Simulation summary

FeB-type HfSi [Pnma], Nb substituting for Hf, 1 in 16 by PBE → substitution energy 0.49 eV
spinel cadmium indate, neutral vacancy on the Cd sublattice, 28-atom simulation cell, with respect to the elemental phases by PBEsol → defect formation enthalpy ΔH_f 5.80 eV
(010)-oriented PtZrSi2 surface [No. 26], film thickness 20.8 Å by revPBE → workfunction 2.30 eV
(110)-oriented AuPd surface [No. 129], film thickness 8.1 Å by SevenNet-l3i5 (machine-learned potential) → γ_surf 1.08 J/m2
WMoCaBaO8 [No. 82] by LDA → m_e* 2.24 m_0
(0001)-oriented alpha-quartz silica surface [No. 152], film thickness 9.2 Å by PBEsol → electron affinity χ 4.78 eV; vs experiment: SiO2 (phase not stated): electron affinity = 0.9 eV
Ge2P2Te [No. 164], 2D sheet, number of layers: 2 by r2SCAN+D3(BJ) → average DOS within approximately ±0.2 eV of the Fermi level 0.391 states/eV per atom
Ag3Ni2 [No. 12] by PET-OMat-S (machine-learned potential) → minimum optical phonon frequency ω_min at the Γ point (imaginary modes negative) 91.07 cm-1
SnSi2GeO8 [No. 47] by rigid-ion Morse (force field) → Hill shear modulus 126.0 GPa, E_Hill 327.7 GPa, largest normal-mode wavenumber at the simulation cell's Brillouin-zone center 1007 cm-1
GeSSe, Se-site I in a sheet, 1/12 substitution by SCAN (remark: doubtful: it includes the strain energy of another functional's geometry) → substitution energy -0.45 eV
(100)-oriented Au2Pt3Ag surface [No. 5], film thickness 4.6 Å by rev-vdW-DF2 (remark: doubtful) → average DOS within approximately ±0.2 eV of the Fermi level 0.808 states/eV per atom
BaB2S4 [Cc], neutral B interstitial, 28-atom cell by PBEsol → net spin magnetisation per cell 1 μ_B, maximum spin magnetic moment on a single atom 0.254 μ_B
(010)-oriented Ag4GeCS6 surface [No. 8], film thickness 5.9 Å by PBE → mean nearest-neighbor separation 2.133 Å, distance between the top and bottom atomic planes of the slab 3.888 Å, minimum nearest-neighbour distance 1.718 Å
NiCu6 [C2/m], (001) surface, 7.6 Å film by PBE → γ_surf 1.58 J/m2
GaInSbAs [No. 156] by PBEsol → unit cell dimension a 4.293 Å, c-axis lattice parameter 7.135 Å, mass density 5.559 g/cc, mean nearest-neighbor separation 2.608 Å, minimum nearest-neighbour distance 2.577 Å
NbRuSr2O6 [No. 87], neutral vacancy on the Sr sublattice, 30-atom simulation cell by PW91 → average DOS within approximately ±0.4 eV of the Fermi level 0.299 states/eV per atom, near-E_F spin polarization -58.26 %, net spin magnetisation per cell 4.999 μ_B, maximum spin magnetic moment on a single atom 1.183 μ_B
α-GeTe [R3m], (11-20) surface, 8.3 Å film by HSE06@PBE → calculated smallest valence-to-conduction band gap at the same k-point 1.038 eV
AlInN2 [P-4m2] by PBEsol → Hill shear modulus 78.44 GPa, E_Hill 203.3 GPa, mixing enthalpy with respect to F-43m AlN and F-43m InN 52.68 meV/atom, Voigt-Reuss-Hill Poisson ratio ν_VRH 0.296, v_L (polycrystal) 7.000 km/s, polycrystalline transverse sound velocity 3.769 km/s
ordered AlP0.75As0.25 [No. 6] by LDA → formation energy from the elements -0.56 eV/atom
(001)-oriented magnesium acetylide surface [No. 139], film thickness 11.3 Å by PET-OMAD-S (machine-learned potential) → γ_surf 1.06 J/m2
(010)-oriented tantalum pentoxide surface [No. 65], film thickness 6.5 Å by PBE → calculated band gap 2.00 eV; vs experiment: Ta2O5 (phase not stated): band gap = 4.0 eV (n-type)
TiAl [P-6m2], (11-20) surface, 5.8 Å film by PBE → average DOS within approximately ±0.2 eV of the Fermi level 0.707 states/eV per atom
thorium oxysulfide [No. 129] by PBEsol (remark: doubtful) → one-third of the trace of the high-frequency dielectric tensor 7.578, polarization-averaged long-wavelength refractive index 2.753
Al3AuHf2 [No. 166] by PBEsol → average DOS within approximately ±0.4 eV of the Fermi level 0.622 states/eV per atom
BiSbTe3 [R3m], sheet, 2 layers by HSE06 (remark: doubtful) → electron affinity χ 4.41 eV
rutile-type ruthenium dioxide, Ru-site Ir, 1/8 substitution by revPBE → average DOS within approximately ±0.4 eV of the Fermi level 0.572 states/eV per atom
germanium nitride [No. 220], neutral vacancy on the N sublattice, 28-atom simulation cell by PBE → mean radial displacement of the defect's first coordination shell (positive outward) -0.089 Å, largest host-atom relaxation distance 0.135 Å
GeSi2C2Sn [No. 156] by PET-OMat-S (machine-learned potential) → single-crystal elastic constant C44 54.20 GPa
MgRbBO3 [No. 194], B-site Zn, 1/6 substitution by TPSS (remark: doubtful: it includes the strain energy of another functional's geometry) → substitution energy 4.82 eV
AgLi [No. 166], Li-site In, 1/16 substitution by PBE → substitution energy -0.18 eV
TiTaC2 [No. 123] by PET-OMAD-S (machine-learned potential) → formation energy from the elements -0.89 eV/atom
t-hafnium oxide by PBE → calculated max. energy gap near E_F 4.821 eV, calculated E_LUMO − E_HOMO 4.821 eV; vs experiment: HfO2 (monoclinic, P21/c): band gap = 5.7 eV